Computed values

- LaNiCuIn5 (Imm2): DFT-r2SCAN first-neighbor distance r(Ni–In) 2.54 angstrom, first-neighbor distance r(Cu–In) 2.57 angstrom, first-neighbor distance r(La–Cu) 3.39 angstrom
- SrWO4 (P21/c): DFT-r2SCAN effective mass of electrons 2.50 m0
- NaTiVS4 (Cm): DFT-r2SCAN effective mass of electrons 1.00 m0
- HfFe4B4 (P42/nmc): DFT-r2SCAN Fe-projected spin moment magnitude from a calculation with spin-orbit coupling 0.83 Bohr magnetons